Relaxed structures from a DFT study of CH3NC(CH2)NCH2 adsorbed on Al/Cu-terminated η2-CuAl(001) (axes b < c < a)

They can include metastable forms and reference structures, such as a clean host or a free molecule. Learned potentials proposed many of the starting structures, and made any amorphous part.

A slab (Al60C4Cu55H7N2), relaxed in rev-vdW-DF2 with the first 80 atoms held:
128
Lattice="11.861 0 0 -5.7262 10.3872 0 0 0 27.5" pbc="T T F"
Al 3.222 1.439 6
Cu 5.719 1.651 6.026
Al -0.295 3.516 6
Cu 2.202 3.728 6.026
Al 8.048 5.594 6
Cu -1.315 5.806 6.026
Al 4.531 7.671 6
Cu 7.028 7.883 6.026
Al 1.013 9.749 6
Cu 3.511 9.961 6.026
Al 8.217 1.863 6.053
Al 4.699 3.94 6.053
Al 1.182 6.018 6.053
Al -2.335 8.095 6.053
Al 6.008 10.173 6.053
Cu 1.074 1.818 7.314
Cu 9.417 3.895 7.314
Cu 5.9 5.973 7.314
Cu 2.382 8.05 7.314
Cu -1.135 10.128 7.314
Cu 10.333 1.429 7.399
Cu 6.815 3.507 7.399
Cu 3.298 5.584 7.399
Cu -0.219 7.662 7.399
Cu -3.737 9.739 7.399
Al 5.745 1.694 8.638
Al 2.228 3.772 8.638
Al -1.29 5.849 8.638
Al 7.054 7.926 8.638
Al 3.536 10.004 8.638
Al 2.954 0.985 8.86
Al -0.563 3.063 8.86
Al 7.78 5.14 8.86
Al 4.263 7.217 8.86
Al 0.745 9.295 8.86
Al 0.163 0.276 9.083
Al 8.507 2.353 9.083
Al 4.989 4.431 9.083
Al 1.472 6.508 9.083
Al -2.046 8.586 9.083
Cu 7.436 0.541 10.321
Cu 3.919 2.618 10.321
Cu 0.401 4.696 10.321
Cu -3.116 6.773 10.321
Cu 5.227 8.851 10.321
Cu 4.834 0.152 10.406
Cu 1.317 2.229 10.406
Cu -2.201 4.307 10.406
Cu 6.143 6.384 10.406
Cu 2.625 8.462 10.406
Al 9.552 0.107 11.668
Cu 0.189 0.319 11.694
Al 2.686 0.531 11.72
Al 6.035 2.185 11.668
Cu 8.532 2.397 11.694
Al -0.832 2.608 11.72
Al 2.517 4.262 11.668
Cu 5.015 4.474 11.694
Al 7.512 4.686 11.72
Al -1 6.34 11.668
Cu 1.497 6.551 11.694
Al 3.995 6.763 11.72
Al -4.518 8.417 11.668
Cu -2.02 8.629 11.694
Al 0.477 8.841 11.72
Cu 7.404 0.486 12.982
Cu 3.886 2.564 12.982
Cu 0.369 4.641 12.982
Cu -3.148 6.718 12.982
Cu 5.195 8.796 12.982
Cu 4.802 0.097 13.067
Cu 1.284 2.175 13.067
Cu -2.233 4.252 13.067
Cu 6.111 6.33 13.067
Cu 2.593 8.407 13.067
Al 0.214 0.362 14.305
Al 8.557 2.44 14.305
Al 5.04 4.517 14.305
Al 1.523 6.595 14.305
Al -1.995 8.672 14.305
Al 5.798 1.762 14.53
Al 2.264 3.833 14.515
Al -1.252 5.933 14.518
Al 7.11 7.957 14.571
Al 3.536 10.072 14.578
Al 2.973 1.025 14.73
Al -0.538 3.105 14.735
Al 7.847 5.188 14.766
Al 4.279 7.252 14.755
Al 0.751 9.364 14.754
Cu 3.198 5.422 16.033
Cu 5.449 9.246 16.027
Cu 10.31 1.272 16.081
Cu 6.754 3.372 16.063
Cu -0.308 7.535 16.056
Cu -3.858 9.63 16.08
Cu 7.764 0.971 16.249
Cu 4.203 3.07 16.163
Cu 0.651 5.144 16.159
Cu -2.881 7.27 16.247
Al 5.45 5.223 17.028
Al 8.949 3.102 17.083
Al 1.9 7.246 17.094
Al -1.615 9.324 17.1
Cu 3.082 1.153 17.198
Cu -0.469 3.223 17.218
Cu 4.303 7.334 17.231
Al 5.553 1.311 17.297
Al 1.98 3.342 17.252
Cu 7.842 5.378 17.279
Al -1.53 5.483 17.291
Cu 0.88 9.452 17.258
Al 0.568 0.902 17.471
Al 6.832 7.743 17.589
Al 3.4 9.635 17.607
C 4.805 7.391 19.207
N 5.883 8.365 19.229
N 4.206 10.01 19.325
C 0.441 0.282 19.438
C 5.534 9.657 19.393
H 9.952 1.78 19.496
H 5.181 6.428 19.583
H 3.943 7.714 19.805
H -4.312 10.278 19.757
H 8.436 0.953 19.943
C 9.532 0.873 19.977
H 0.177 1.178 20.011
H 9.843 0.873 21.034

A slab (Al60C4Cu55H7N2), relaxed in rev-vdW-DF2 with the first 80 atoms held:
128
Lattice="11.861 0 0 -5.7262 10.3872 0 0 0 27.5" pbc="T T F"
Al 3.222 1.439 6
Cu 5.719 1.651 6.026
Al -0.295 3.516 6
Cu 2.202 3.728 6.026
Al 8.048 5.594 6
Cu -1.315 5.806 6.026
Al 4.531 7.671 6
Cu 7.028 7.883 6.026
Al 1.013 9.749 6
Cu 3.511 9.961 6.026
Al 8.217 1.863 6.053
Al 4.699 3.94 6.053
Al 1.182 6.018 6.053
Al -2.335 8.095 6.053
Al 6.008 10.173 6.053
Cu 1.074 1.818 7.314
Cu 9.417 3.895 7.314
Cu 5.9 5.973 7.314
Cu 2.382 8.05 7.314
Cu -1.135 10.128 7.314
Cu 10.333 1.429 7.399
Cu 6.815 3.507 7.399
Cu 3.298 5.584 7.399
Cu -0.219 7.662 7.399
Cu -3.737 9.739 7.399
Al 5.745 1.694 8.638
Al 2.228 3.772 8.638
Al -1.29 5.849 8.638
Al 7.054 7.926 8.638
Al 3.536 10.004 8.638
Al 2.954 0.985 8.86
Al -0.563 3.063 8.86
Al 7.78 5.14 8.86
Al 4.263 7.217 8.86
Al 0.745 9.295 8.86
Al 0.163 0.276 9.083
Al 8.507 2.353 9.083
Al 4.989 4.431 9.083
Al 1.472 6.508 9.083
Al -2.046 8.586 9.083
Cu 7.436 0.541 10.321
Cu 3.919 2.618 10.321
Cu 0.401 4.696 10.321
Cu -3.116 6.773 10.321
Cu 5.227 8.851 10.321
Cu 4.834 0.152 10.406
Cu 1.317 2.229 10.406
Cu -2.201 4.307 10.406
Cu 6.143 6.384 10.406
Cu 2.625 8.462 10.406
Al 9.552 0.107 11.668
Cu 0.189 0.319 11.694
Al 2.686 0.531 11.72
Al 6.035 2.185 11.668
Cu 8.532 2.397 11.694
Al -0.832 2.608 11.72
Al 2.517 4.262 11.668
Cu 5.015 4.474 11.694
Al 7.512 4.686 11.72
Al -1 6.34 11.668
Cu 1.497 6.551 11.694
Al 3.995 6.763 11.72
Al -4.518 8.417 11.668
Cu -2.02 8.629 11.694
Al 0.477 8.841 11.72
Cu 7.404 0.486 12.982
Cu 3.886 2.564 12.982
Cu 0.369 4.641 12.982
Cu -3.148 6.718 12.982
Cu 5.195 8.796 12.982
Cu 4.802 0.097 13.067
Cu 1.284 2.175 13.067
Cu -2.233 4.252 13.067
Cu 6.111 6.33 13.067
Cu 2.593 8.407 13.067
Al 0.214 0.362 14.305
Al 8.557 2.44 14.305
Al 5.04 4.517 14.305
Al 1.523 6.595 14.305
Al -1.995 8.672 14.305
Al 5.785 1.769 14.548
Al 2.28 3.828 14.522
Al 3.564 10.082 14.518
Al -1.252 5.868 14.571
Al 7.065 7.99 14.55
Al -0.511 3.078 14.727
Al 4.254 7.268 14.72
Al 0.772 9.356 14.743
Al 2.991 1.028 14.761
Al 7.801 5.187 14.824
Cu -2.895 7.15 16.01
Cu -0.336 7.561 15.999
Cu 10.226 1.302 16.057
Cu 6.737 3.374 16.11
Cu 0.666 5.119 16.119
Cu 3.226 5.428 16.054
Cu 5.459 9.297 16.122
Cu -3.771 9.566 16.061
Cu 7.671 0.981 16.194
Cu 4.184 3.031 16.205
Al 0.587 0.989 17.042
Al 8.973 3.16 17.091
Al 5.453 5.218 17.078
Al 1.868 7.217 17.054
Cu -0.461 3.23 17.219
Cu 4.324 7.387 17.203
Cu 0.779 9.412 17.249
Cu 3.044 1.056 17.277
Al 5.458 1.202 17.294
Al 2.001 3.37 17.296
Al 3.286 9.617 17.288
Cu 7.905 5.364 17.413
Al -1.36 5.591 17.538
Al 6.778 7.712 17.484
Al -1.769 8.992 17.606
C -1.078 6.712 19.233
H -0.075 7.164 19.228
N -2.093 7.774 19.153
N -4.424 8.205 19.158
C -3.351 7.339 19.345
C 8.148 5.949 19.475
H -3.593 10.181 19.463
H -5.362 10.009 19.614
C -4.402 9.499 19.808
H 8.892 5.253 19.865
H 7.162 5.8 19.92
H -1.181 6.139 20.169
H -4.299 9.382 20.9

A slab (Al60C4Cu55H7N2), relaxed in rev-vdW-DF2 with the first 80 atoms held:
128
Lattice="11.861 0 0 -5.7262 10.3872 0 0 0 27.5" pbc="T T F"
Al 3.222 1.439 6
Cu 5.719 1.651 6.026
Al -0.295 3.516 6
Cu 2.202 3.728 6.026
Al 8.048 5.594 6
Cu -1.315 5.806 6.026
Al 4.531 7.671 6
Cu 7.028 7.883 6.026
Al 1.013 9.749 6
Cu 3.511 9.961 6.026
Al 8.217 1.863 6.053
Al 4.699 3.94 6.053
Al 1.182 6.018 6.053
Al -2.335 8.095 6.053
Al 6.008 10.173 6.053
Cu 1.074 1.818 7.314
Cu 9.417 3.895 7.314
Cu 5.9 5.973 7.314
Cu 2.382 8.05 7.314
Cu -1.135 10.128 7.314
Cu 10.333 1.429 7.399
Cu 6.815 3.507 7.399
Cu 3.298 5.584 7.399
Cu -0.219 7.662 7.399
Cu -3.737 9.739 7.399
Al 5.745 1.694 8.638
Al 2.228 3.772 8.638
Al -1.29 5.849 8.638
Al 7.054 7.926 8.638
Al 3.536 10.004 8.638
Al 2.954 0.985 8.86
Al -0.563 3.063 8.86
Al 7.78 5.14 8.86
Al 4.263 7.217 8.86
Al 0.745 9.295 8.86
Al 0.163 0.276 9.083
Al 8.507 2.353 9.083
Al 4.989 4.431 9.083
Al 1.472 6.508 9.083
Al -2.046 8.586 9.083
Cu 7.436 0.541 10.321
Cu 3.919 2.618 10.321
Cu 0.401 4.696 10.321
Cu -3.116 6.773 10.321
Cu 5.227 8.851 10.321
Cu 4.834 0.152 10.406
Cu 1.317 2.229 10.406
Cu -2.201 4.307 10.406
Cu 6.143 6.384 10.406
Cu 2.625 8.462 10.406
Al 9.552 0.107 11.668
Cu 0.189 0.319 11.694
Al 2.686 0.531 11.72
Al 6.035 2.185 11.668
Cu 8.532 2.397 11.694
Al -0.832 2.608 11.72
Al 2.517 4.262 11.668
Cu 5.015 4.474 11.694
Al 7.512 4.686 11.72
Al -1 6.34 11.668
Cu 1.497 6.551 11.694
Al 3.995 6.763 11.72
Al -4.518 8.417 11.668
Cu -2.02 8.629 11.694
Al 0.477 8.841 11.72
Cu 7.404 0.486 12.982
Cu 3.886 2.564 12.982
Cu 0.369 4.641 12.982
Cu -3.148 6.718 12.982
Cu 5.195 8.796 12.982
Cu 4.802 0.097 13.067
Cu 1.284 2.175 13.067
Cu -2.233 4.252 13.067
Cu 6.111 6.33 13.067
Cu 2.593 8.407 13.067
Al 0.214 0.362 14.305
Al 8.557 2.44 14.305
Al 5.04 4.517 14.305
Al 1.523 6.595 14.305
Al -1.995 8.672 14.305
Al 5.815 1.778 14.533
Al 2.288 3.825 14.488
Al 7.106 7.984 14.518
Al 3.577 10.057 14.532
Al -1.313 5.903 14.566
Al 2.996 0.992 14.72
Al 4.293 7.253 14.697
Al 0.764 9.324 14.735
Al -0.552 3.084 14.755
Al 7.774 5.197 14.814
Cu 0.64 5.045 15.915
Cu 3.177 5.47 15.956
Cu -3.807 9.557 16.05
Cu 10.252 1.262 16.084
Cu 4.139 3.006 16.063
Cu -0.266 7.467 16.087
Cu 7.693 0.987 16.16
Cu 6.639 3.426 16.198
Cu 5.5 9.245 16.163
Cu -2.842 7.16 16.267
Al 0.6 0.93 17.139
Al 8.953 3.088 17.078
Al -1.609 9.245 17.122
Cu 3.067 1.065 17.207
Cu 4.296 7.32 17.164
Al 6.717 7.328 17.226
Cu 0.836 9.446 17.209
Al 3.281 9.549 17.248
Al 5.507 1.316 17.29
Cu -0.405 3.173 17.265
Al 2.044 3.304 17.318
Cu 7.927 5.238 17.37
Al 1.816 7.11 17.411
Al -1.322 5.487 17.52
Al 4.955 4.913 17.655
N -0.079 4.675 18.867
N 2.281 4.269 18.95
C 1.279 5.134 19.13
C 3.689 4.527 19.32
C 1.452 6.516 19.433
H 4.053 3.606 19.808
H 0.566 7.047 19.792
H 2.377 6.807 19.941
H -1.714 3.923 19.977
H 3.767 5.35 20.048
C -0.664 4.202 20.15
H -0.121 3.32 20.525
H -0.634 4.992 20.921

A slab (Al60C4Cu55H7N2), relaxed in rev-vdW-DF2 with the first 80 atoms held:
128
Lattice="11.861 0 0 -5.7262 10.3872 0 0 0 27.5" pbc="T T F"
Al 3.222 1.439 6
Cu 5.719 1.651 6.026
Al -0.295 3.516 6
Cu 2.202 3.728 6.026
Al 8.048 5.594 6
Cu -1.315 5.806 6.026
Al 4.531 7.671 6
Cu 7.028 7.883 6.026
Al 1.013 9.749 6
Cu 3.511 9.961 6.026
Al 8.217 1.863 6.053
Al 4.699 3.94 6.053
Al 1.182 6.018 6.053
Al -2.335 8.095 6.053
Al 6.008 10.173 6.053
Cu 1.074 1.818 7.314
Cu 9.417 3.895 7.314
Cu 5.9 5.973 7.314
Cu 2.382 8.05 7.314
Cu -1.135 10.128 7.314
Cu 10.333 1.429 7.399
Cu 6.815 3.507 7.399
Cu 3.298 5.584 7.399
Cu -0.219 7.662 7.399
Cu -3.737 9.739 7.399
Al 5.745 1.694 8.638
Al 2.228 3.772 8.638
Al -1.29 5.849 8.638
Al 7.054 7.926 8.638
Al 3.536 10.004 8.638
Al 2.954 0.985 8.86
Al -0.563 3.063 8.86
Al 7.78 5.14 8.86
Al 4.263 7.217 8.86
Al 0.745 9.295 8.86
Al 0.163 0.276 9.083
Al 8.507 2.353 9.083
Al 4.989 4.431 9.083
Al 1.472 6.508 9.083
Al -2.046 8.586 9.083
Cu 7.436 0.541 10.321
Cu 3.919 2.618 10.321
Cu 0.401 4.696 10.321
Cu -3.116 6.773 10.321
Cu 5.227 8.851 10.321
Cu 4.834 0.152 10.406
Cu 1.317 2.229 10.406
Cu -2.201 4.307 10.406
Cu 6.143 6.384 10.406
Cu 2.625 8.462 10.406
Al 9.552 0.107 11.668
Cu 0.189 0.319 11.694
Al 2.686 0.531 11.72
Al 6.035 2.185 11.668
Cu 8.532 2.397 11.694
Al -0.832 2.608 11.72
Al 2.517 4.262 11.668
Cu 5.015 4.474 11.694
Al 7.512 4.686 11.72
Al -1 6.34 11.668
Cu 1.497 6.551 11.694
Al 3.995 6.763 11.72
Al -4.518 8.417 11.668
Cu -2.02 8.629 11.694
Al 0.477 8.841 11.72
Cu 7.404 0.486 12.982
Cu 3.886 2.564 12.982
Cu 0.369 4.641 12.982
Cu -3.148 6.718 12.982
Cu 5.195 8.796 12.982
Cu 4.802 0.097 13.067
Cu 1.284 2.175 13.067
Cu -2.233 4.252 13.067
Cu 6.111 6.33 13.067
Cu 2.593 8.407 13.067
Al 0.214 0.362 14.305
Al 8.557 2.44 14.305
Al 5.04 4.517 14.305
Al 1.523 6.595 14.305
Al -1.995 8.672 14.305
Al 5.816 1.765 14.523
Al 2.264 3.856 14.504
Al -1.254 5.937 14.532
Al 7.091 7.936 14.575
Al 3.532 10.038 14.606
Al -0.527 3.111 14.724
Al 4.267 7.221 14.658
Al 7.842 5.174 14.764
Al 0.741 9.377 14.762
Al 2.999 1.07 14.852
Cu 10.262 1.309 16.031
Cu 5.494 9.266 16.044
Cu -3.842 9.622 15.989
Cu 6.732 3.378 16.073
Cu 3.215 5.427 16.058
Cu -0.285 7.541 16.069
Cu 4.17 3.026 16.202
Cu 0.663 5.174 16.169
Cu 7.758 0.983 16.266
Cu -2.883 7.275 16.255
Al 8.936 3.099 17.107
Al 5.445 5.215 17.084
Al 1.954 7.297 17.087
Cu 4.37 7.385 17.077
Al -1.613 9.338 17.071
Cu -0.483 3.265 17.203
Al 1.967 3.359 17.235
Al 0.494 0.984 17.308
Al 5.533 1.31 17.32
Cu 7.858 5.355 17.269
Al -1.525 5.504 17.306
Cu 0.9 9.473 17.274
Cu 3 1.092 17.47
Al 6.871 7.721 17.613
Al 3.53 9.726 17.636
N 0.604 0.26 19.043
C 2.059 0.254 19.165
N 6.433 8.354 19.41
C 5.928 9.619 19.38
H -3.265 9.65 19.424
C 4.494 9.92 19.51
H 10.042 0.55 19.884
H 2.35 0.992 19.929
H 4.743 7.086 19.909
H 3.956 9.187 20.124
H 6.36 6.445 20.279
C 5.754 7.362 20.26
H 5.675 7.742 21.291

A slab (Al60C4Cu55H7N2), relaxed in rev-vdW-DF2 with the first 80 atoms held:
128
Lattice="11.861 0 0 -5.7262 10.3872 0 0 0 27.5" pbc="T T F"
Al 3.222 1.439 6
Cu 5.719 1.651 6.026
Al -0.295 3.516 6
Cu 2.202 3.728 6.026
Al 8.048 5.594 6
Cu -1.315 5.806 6.026
Al 4.531 7.671 6
Cu 7.028 7.883 6.026
Al 1.013 9.749 6
Cu 3.511 9.961 6.026
Al 8.217 1.863 6.053
Al 4.699 3.94 6.053
Al 1.182 6.018 6.053
Al -2.335 8.095 6.053
Al 6.008 10.173 6.053
Cu 1.074 1.818 7.314
Cu 9.417 3.895 7.314
Cu 5.9 5.973 7.314
Cu 2.382 8.05 7.314
Cu -1.135 10.128 7.314
Cu 10.333 1.429 7.399
Cu 6.815 3.507 7.399
Cu 3.298 5.584 7.399
Cu -0.219 7.662 7.399
Cu -3.737 9.739 7.399
Al 5.745 1.694 8.638
Al 2.228 3.772 8.638
Al -1.29 5.849 8.638
Al 7.054 7.926 8.638
Al 3.536 10.004 8.638
Al 2.954 0.985 8.86
Al -0.563 3.063 8.86
Al 7.78 5.14 8.86
Al 4.263 7.217 8.86
Al 0.745 9.295 8.86
Al 0.163 0.276 9.083
Al 8.507 2.353 9.083
Al 4.989 4.431 9.083
Al 1.472 6.508 9.083
Al -2.046 8.586 9.083
Cu 7.436 0.541 10.321
Cu 3.919 2.618 10.321
Cu 0.401 4.696 10.321
Cu -3.116 6.773 10.321
Cu 5.227 8.851 10.321
Cu 4.834 0.152 10.406
Cu 1.317 2.229 10.406
Cu -2.201 4.307 10.406
Cu 6.143 6.384 10.406
Cu 2.625 8.462 10.406
Al 9.552 0.107 11.668
Cu 0.189 0.319 11.694
Al 2.686 0.531 11.72
Al 6.035 2.185 11.668
Cu 8.532 2.397 11.694
Al -0.832 2.608 11.72
Al 2.517 4.262 11.668
Cu 5.015 4.474 11.694
Al 7.512 4.686 11.72
Al -1 6.34 11.668
Cu 1.497 6.551 11.694
Al 3.995 6.763 11.72
Al -4.518 8.417 11.668
Cu -2.02 8.629 11.694
Al 0.477 8.841 11.72
Cu 7.404 0.486 12.982
Cu 3.886 2.564 12.982
Cu 0.369 4.641 12.982
Cu -3.148 6.718 12.982
Cu 5.195 8.796 12.982
Cu 4.802 0.097 13.067
Cu 1.284 2.175 13.067
Cu -2.233 4.252 13.067
Cu 6.111 6.33 13.067
Cu 2.593 8.407 13.067
Al 0.214 0.362 14.305
Al 8.557 2.44 14.305
Al 5.04 4.517 14.305
Al 1.523 6.595 14.305
Al -1.995 8.672 14.305
Al 5.781 1.756 14.522
Al 2.265 3.858 14.515
Al 3.579 10.07 14.532
Al -1.229 5.884 14.566
Al 7.063 7.995 14.57
Al 2.98 1.034 14.741
Al 4.264 7.279 14.74
Al 0.761 9.331 14.72
Al -0.497 3.109 14.759
Al 7.803 5.179 14.785
Cu 6.711 3.352 16.044
Cu -2.887 7.152 16.032
Cu 10.268 1.297 16.054
Cu 3.207 5.457 16.056
Cu -0.349 7.562 16.072
Cu -3.755 9.585 16.076
Cu 7.714 1.002 16.17
Cu 4.163 3.063 16.162
Cu 0.633 5.194 16.246
Cu 5.531 9.291 16.204
Al 8.963 3.136 17.035
Al 0.595 1.009 17.095
Al 5.424 5.194 17.082
Al 1.896 7.257 17.081
Cu 3.038 1.145 17.238
Cu 4.387 7.389 17.235
Cu 0.851 9.477 17.179
Al 5.487 1.274 17.263
Cu -0.498 3.283 17.266
Al 1.982 3.404 17.287
Cu 7.824 5.247 17.294
Al 3.336 9.631 17.302
Al 6.938 7.636 17.537
Al -1.676 9.228 17.512
Al -1.512 5.615 17.583
N -1.718 8.418 19.232
C 8.395 5.204 19.285
N -2.395 6.178 19.296
H 0.093 7.22 19.384
C -2.716 7.474 19.378
C -4.101 7.944 19.418
H 8.773 4.229 19.625
H -4.162 9.001 19.704
H 0.226 8.943 19.807
H 7.528 5.477 19.901
C -0.444 8.07 19.859
H 7.104 7.337 20.057
H -0.608 7.805 20.917
